Computed values

[r²SCAN] orthorhombic Co3 Gd1 P2 [Pmmn, no. 59]: energy of formation = -0.85 eV per atom